DFT results

Compound & Symmetry & Functional & Result \\
\hline
TlPd$_{5}$Sb & P4/mmm & r2SCAN & shear modulus 45 GPa; E 121 GPa \\
Zn$_{3}$PtBa & Imma & r2SCAN & E$_{form}$ -0.5 eV atom⁻¹ \\
CoV(211) surface & Fd$\bar{3}$m & r2SCAN & surface formation energy 2.7 J/m2 \\
V$_{2}$InO$_{6}$ & P$\bar{1}$ & r2SCAN+U & E$_{form}$ -2.3 eV atom⁻¹ \\